Crystal; Symmetry; System; Method; Remark; Result; lab value
Ag2CoO2Se2Sr2; I4/mmm, No. 139; -; PET-OMat-S (machine-learned potential); -; "G_Hill 32.58 GPa; E_VRH 83.93 GPa; elastic stiffness coefficient c11 126.2 GPa; elastic stiffness coefficient c12 71.76 GPa; elastic stiffness coefficient c13 42.34 GPa; elastic stiffness coefficient c33 71.06 GPa"; -
CaCoPtSi2 (calcium cobalt platinum silicide); I-4m2, No. 119; -; hybrid DFT (HSE06); doubtful; "G_Hill 62.15 GPa; E_VRH 155.7 GPa; elastic stiffness coefficient c11 195.0 GPa; elastic stiffness coefficient c12 32.55 GPa; elastic stiffness coefficient c13 75.91 GPa; elastic stiffness coefficient c33 190.3 GPa"; -
Hf-Pt-Ni-Al compound Hf2PtNi3Al2; P3m1, No. 156; -; MACE-MPA-0 (machine-learned potential); -; "G_Hill 71.65 GPa; E_VRH 188.7 GPa; elastic stiffness coefficient c11 262.6 GPa; elastic stiffness coefficient c12 124.2 GPa; elastic stiffness coefficient c13 112.7 GPa; elastic stiffness coefficient c33 323.4 GPa"; -
ZrTiNi2Si2 (zirconium titanium nickel silicide); P-4m2, No. 115; -; SevenNet-l3i5 (machine-learned potential); -; "G_Hill 46.45 GPa; E_VRH 127.2 GPa; elastic stiffness coefficient c11 228.5 GPa; elastic stiffness coefficient c12 129.1 GPa; elastic stiffness coefficient c13 126.1 GPa; elastic stiffness coefficient c33 233.7 GPa"; -
Bi2GaIn2P; I-4m2, No. 119; on the lattice of In2GaPSb2; DFT (r2SCAN); -; "G_Hill 23.86 GPa; E_VRH 63.24 GPa; elastic stiffness coefficient c11 97.15 GPa; elastic stiffness coefficient c12 33.88 GPa; elastic stiffness coefficient c13 49.51 GPa; elastic stiffness coefficient c33 81.85 GPa"; -
Y-Ni-Al-Ga compound YNiAl4Ga2; R-3m, No. 166; -; PET-OMat-S (machine-learned potential); -; "G_Hill 31.13 GPa; E_VRH 82.08 GPa; elastic stiffness coefficient c11 122.8 GPa; elastic stiffness coefficient c12 56.58 GPa; elastic stiffness coefficient c13 53.56 GPa; elastic stiffness coefficient c33 106.2 GPa"; -
AsITe; P3m1, No. 156; -; PET-MAD-S 1.6+D3(BJ) (machine-learned potential); -; "G_Hill 14.55 GPa; E_VRH 36.22 GPa; elastic stiffness coefficient c11 57.75 GPa; elastic stiffness coefficient c12 16.91 GPa; elastic stiffness coefficient c13 10.18 GPa; elastic stiffness coefficient c33 32.86 GPa"; -
AtBi3O4; P4/mmm, No. 123; -; PET-MAD-S 1.6 (machine-learned potential); -; "G_Hill 37.85 GPa; E_VRH 95.62 GPa; elastic stiffness coefficient c11 148.8 GPa; elastic stiffness coefficient c12 62.77 GPa; elastic stiffness coefficient c13 31.16 GPa; elastic stiffness coefficient c33 89.30 GPa"; -
CsHMoN2O9; P2_1/c, No. 14; -; PET-OMat-S (machine-learned potential); -; "G_Hill 3.06 GPa; E_VRH 7.96 GPa; ν_VRH 0.302; longitudinal sound velocity v_l (polycrystalline) 2.028 km/s; transverse wave speed c_T in a polycrystalline solid 1.081 km/s; Debye temperature from elastic constants 136.6 K"; -
La-Ir-In compound LaIr2In9; P6/mmm, No. 191; -; MACE-MPA-0 (machine-learned potential); -; "G_Hill 18.02 GPa; E_VRH 49.64 GPa; elastic stiffness coefficient c11 99.61 GPa; elastic stiffness coefficient c12 74.89 GPa; elastic stiffness coefficient c13 51.45 GPa; elastic stiffness coefficient c33 73.75 GPa"; -
Lu2Hf2O7 (lutetium hafnium oxide); C2/m, No. 12; -; MACE-MPA-0 (machine-learned potential); -; "G_Hill 38.87 GPa; E_VRH 105.4 GPa; ν_VRH 0.356; longitudinal sound velocity v_l (polycrystalline) 4.713 km/s; transverse wave speed c_T in a polycrystalline solid 2.230 km/s; Debye temperature from elastic constants 297.6 K"; -
Pb3SSe3Zn; Cm, No. 8; -; MACE-MPA-0 (machine-learned potential); -; "G_Hill 11.61 GPa; E_VRH 29.49 GPa; ν_VRH 0.270; longitudinal sound velocity v_l (polycrystalline) 2.324 km/s; transverse wave speed c_T in a polycrystalline solid 1.304 km/s; Debye temperature from elastic constants 140.5 K"; -
Ti-Cu compound Ti2Cu7; C2/m, No. 12; -; EAM (force field); -; "G_Hill 44.90 GPa; E_VRH 118.4 GPa; ν_VRH 0.318; longitudinal sound velocity v_l (polycrystalline) 4.730 km/s; transverse wave speed c_T in a polycrystalline solid 2.443 km/s; Debye temperature from elastic constants 344.1 K"; -
HgGaSbS; R3m; -; SevenNet-l3i5 (machine-learned potential); -; "G_Hill 16.44 GPa; E_VRH 42.68 GPa; elastic stiffness coefficient c11 56.16 GPa; elastic stiffness coefficient c12 22.73 GPa; elastic stiffness coefficient c13 22.37 GPa; elastic stiffness coefficient c33 71.46 GPa"; -
InN (indium nitride); P4_2/mnm, No. 136; -; GFN1-xTB (tight binding); -; "G_Hill 23.59 GPa; E_VRH 63.31 GPa; elastic stiffness coefficient c11 87.85 GPa; elastic stiffness coefficient c12 49.81 GPa; elastic stiffness coefficient c13 51.85 GPa; elastic stiffness coefficient c33 128.0 GPa"; -
Ge2Ni2Ru5Si2; P3m1, No. 156; -; PET-OMat-S (machine-learned potential); -; "G_Hill 45.93 GPa; E_VRH 128.1 GPa; elastic stiffness coefficient c11 313.0 GPa; elastic stiffness coefficient c12 192.6 GPa; elastic stiffness coefficient c13 124.0 GPa; elastic stiffness coefficient c33 316.3 GPa"; -
Nb-Mo-Cr compound NbMo6Cr; Cmmm, No. 65; -; SevenNet-0 (machine-learned potential); -; "G_Hill 34.23 GPa; E_VRH 97.86 GPa; ν_VRH 0.429; longitudinal sound velocity v_l (polycrystalline) 5.404 km/s; transverse wave speed c_T in a polycrystalline solid 1.901 km/s; Debye temperature from elastic constants 256.4 K"; -
Ca-Ni-Pd-Zn compound Ca4NiPd3Zn2; C2, No. 5; -; PET-OMat-S (machine-learned potential); -; "G_Hill 24.88 GPa; E_VRH 65.32 GPa; ν_VRH 0.312; longitudinal sound velocity v_l (polycrystalline) 4.175 km/s; transverse wave speed c_T in a polycrystalline solid 2.181 km/s; Debye temperature from elastic constants 262.3 K"; -
CuAg2Se (copper silver selenide); C2/m, No. 12; -; MACE-MPA-0 (machine-learned potential); -; "G_Hill 11.96 GPa; E_VRH 33.66 GPa; ν_VRH 0.407; longitudinal sound velocity v_l (polycrystalline) 3.077 km/s; transverse wave speed c_T in a polycrystalline solid 1.219 km/s; Debye temperature from elastic constants 155.6 K"; -
V4GaB; P4/mcc; -; PET-OMAD-S (machine-learned potential); -; "G_Hill 106.7 GPa; E_VRH 269.3 GPa; elastic stiffness coefficient c11 276.1 GPa; elastic stiffness coefficient c12 149.4 GPa; elastic stiffness coefficient c13 130.3 GPa; elastic stiffness coefficient c33 324.8 GPa"; -
MgAlBr6 (magnesium aluminum bromide); Fm-3m, No. 225; -; MACE-MPA-0 (machine-learned potential); -; "G_Hill 3.79 GPa; E_VRH 10.83 GPa; elastic stiffness coefficient c11 46.48 GPa; elastic stiffness coefficient c12 14.40 GPa; elastic stiffness coefficient c44 0.52 GPa; ν_VRH 0.428"; -
Cd4SSe2Te; I-42m, No. 121; -; PET-OMat-S (machine-learned potential); -; "G_Hill 14.91 GPa; E_VRH 40.20 GPa; elastic stiffness coefficient c11 55.80 GPa; elastic stiffness coefficient c12 38.50 GPa; elastic stiffness coefficient c13 38.41 GPa; elastic stiffness coefficient c33 55.19 GPa"; -
Fe3Ge; Pm-3m; -; PET-OMat-S (machine-learned potential); -; "G_Hill 64.40 GPa; E_VRH 168.7 GPa; elastic stiffness coefficient c11 193.6 GPa; elastic stiffness coefficient c12 124.8 GPa; elastic stiffness coefficient c44 97.89 GPa; ν_VRH 0.310"; -
Ta-Ni-Al-Ga compound Ta2Ni12AlGa; I4/mmm, No. 139; -; PET-OMat-S (machine-learned potential); -; "G_Hill 100.7 GPa; E_VRH 259.3 GPa; elastic stiffness coefficient c11 350.3 GPa; elastic stiffness coefficient c12 109.7 GPa; elastic stiffness coefficient c13 156.9 GPa; elastic stiffness coefficient c33 286.9 GPa"; -
Fe-Co-Ru compound FeCo2Ru5; Cmmm, No. 65; -; SevenNet-0 (machine-learned potential); "not the ground state; doubtful: it relaxed to a cell whose proportions differ from the given one's by over 8%"; "G_Hill 38.99 GPa; E_VRH 111.5 GPa; ν_VRH 0.430; longitudinal sound velocity v_l (polycrystalline) 5.344 km/s; transverse wave speed c_T in a polycrystalline solid 1.878 km/s; Debye temperature from elastic constants 272.0 K"; -
Dy-In-Cu-Au compound DyInCu3Au; R3m, No. 160; -; MACE-MPA-0 (machine-learned potential); -; "G_Hill 32.02 GPa; E_VRH 86.77 GPa; elastic stiffness coefficient c11 150.9 GPa; elastic stiffness coefficient c12 72.48 GPa; elastic stiffness coefficient c13 77.65 GPa; elastic stiffness coefficient c33 138.7 GPa"; -
Al2Ga2PSb3; C2, No. 5; on the lattice of Ga2Al2AsSb3; DFT (r2SCAN); -; "G_Hill 36.67 GPa; E_VRH 89.64 GPa; ν_VRH 0.222; longitudinal sound velocity v_l (polycrystalline) 4.805 km/s; transverse wave speed c_T in a polycrystalline solid 2.871 km/s"; -
AuBa2FO2; R-3m, No. 166; -; DFT (PBEsol); -; "G_Hill 11.01 GPa; E_VRH 30.65 GPa; elastic stiffness coefficient c11 79.61 GPa; elastic stiffness coefficient c12 56.74 GPa; elastic stiffness coefficient c13 38.58 GPa"; -
SrF2 (strontium fluoride); P4/nmm, No. 129; -; DFT (PBEsol); -; "G_Hill 24.37 GPa; E_VRH 65.10 GPa; elastic stiffness coefficient c11 109.4 GPa; elastic stiffness coefficient c12 19.09 GPa; elastic stiffness coefficient c13 53.35 GPa"; SrF2 (Fm-3m): shear modulus = 34.5 GPa, Young's modulus = 88 GPa (298 K)
CuPtCo2O4 (copper platinum cobalt oxide); P2/m, No. 10; -; SevenNet-l3i5 (machine-learned potential); -; "G_Hill 36.02 GPa; E_VRH 95.81 GPa; ν_VRH 0.330; longitudinal sound velocity v_l (polycrystalline) 4.101 km/s; transverse wave speed c_T in a polycrystalline solid 2.066 km/s; Debye temperature from elastic constants 311.7 K"; -
Al5As4P; Imm2, No. 44; -; GFN1-xTB (tight binding); -; "G_Hill 29.96 GPa; E_VRH 78.30 GPa; ν_VRH 0.307; calculated Vickers hardness (empirical relation) 4.523 GPa; longitudinal sound velocity v_l (polycrystalline) 5.479 km/s; transverse wave speed c_T in a polycrystalline solid 2.892 km/s"; -
Y2Ni2CGe2; C2/m; -; MACE-MPA-0 (machine-learned potential); -; "G_Hill 53.28 GPa; E_VRH 137.6 GPa; ν_VRH 0.291; longitudinal sound velocity v_l (polycrystalline) 5.245 km/s; transverse wave speed c_T in a polycrystalline solid 2.847 km/s; Debye temperature from elastic constants 372.8 K"; -